First-principles data

PtNi₃ in P2/m was studied in optB88-vdW (remark: doubtful: it includes the strain energy of another functional's geometry), where its formation energy equals 0.05 eV per atom.

ZrSiC₂ in P6₃mc was studied in PBEsol, where its me* equals 0.45 m_0.

Within PBE, GeSi₃C₃Sn in Pm ([001] axis strained uniaxially by -0.75%) is found to have a V/N of 14.3 Å³/atom.

Ba₂SrTi₃O₉ in P3m1 was studied in PBE, where its elastic constant C13 equals 30.72 GPa, its elastic constant C33 equals 202.9 GPa, its elastic constant C44 equals 28.82 GPa, its Poisson's ratio (Voigt–Reuss–Hill average) equals 0.321, its speed of sound (longitudinal, polycrystalline) equals 5.376 km/s and its vt (polycrystal) equals 2.761 km/s.

IrCoAl₂ in P4/mmm was studied in WC, where its mean density of states in a window of roughly ±0.2 eV centred on EF equals 0.356 states/eV per atom and its mean Fermi velocity ⟨vF⟩ equals 3.474 10⁵ m/s.

Within PET-OMat-S (machine-learned potential), Mn₂Fe₂Ni in Fmm2 is found to have a V/N of 11.3 Å³/atom.

Within PBEsol, La₂FeAlO₆ in R3̄ is found to have a formation energy of -2.94 eV per atom.

Mo₆TlTe₈ in R3̄ was studied in PET-OMat-S (machine-learned potential), where its Voigt–Reuss–Hill shear modulus equals 22.48 GPa, its Young's modulus (Voigt–Reuss–Hill average) equals 56.52 GPa, its elastic constant C11 equals 66.13 GPa, its elastic constant C12 equals 26.01 GPa, its elastic constant C13 equals 14.45 GPa and its elastic constant C33 equals 111.8 GPa.